Computed values

* 2H-aluminum nitride, defect pair of a Ca atom occupying an Al lattice site and a Sc atom occupying an Al lattice site, charge +1, spin 1, about Cs symmetry, nucleus: N with 4 Al at 1.86 to 1.91 Å, 2.79 Å from the atom with the most spin, mean of 2 alike: r2SCAN on HSE06 geometries (remark: in a test radical the isotropic part was over 25% off the all-electron value) isotropic ¹⁴N hyperfine coupling a 2.71 MHz, axial ¹⁴N hyperfine coupling b (A∥ = a + 2b) 1.95 MHz
* wurtzite gallium(III) nitride (space group P6₃mc), defect pair of an In atom occupying a Ga lattice site and a Ga vacancy, charge -2, spin 1/2, about Cs symmetry, nucleus: N with 2 Ga at 1.90 Å and 1 In at 2.07 Å, with the most spin: DD-PBE0 on HSE06 geometries isotropic ¹⁴N hyperfine coupling a 36.8 MHz, axial ¹⁴N hyperfine coupling b (A∥ = a + 2b) 36.7 MHz, quadrupole coupling eQVzz/h of ¹⁴N 3.88 MHz, net spin on the atom (in its Voronoi cell) 0.799 electrons
* c-boron nitride, N-on-B antisite, charge +1, spin 1/2, about C3v symmetry, nucleus: N with 3 B at 1.51 Å, with the most spin: HSE06 isotropic ¹⁴N hyperfine coupling a 74.3 MHz, axial ¹⁴N hyperfine coupling b (A∥ = a + 2b) 32.2 MHz, quadrupole coupling eQVzz/h of ¹⁴N 1.26 MHz, field-gradient asymmetry η 0.00, net spin on the atom (in its Voronoi cell) 0.561 electrons, net s spin on the atom (in its PAW sphere) 0.032 electrons